formula; space group; method; bulk modulus K [GPa]
F6 Mg2 Sr1; P-31m; r²SCAN; 74